- alpha-disodium molybdate: PBE E_f -2.1 eV per atom [lab value: formation enthalpy = -364 kcal/mol (298 K)]
- SnHgCs2 in Cmcm, orthorhombic: r2SCAN E_f -0.4 eV per atom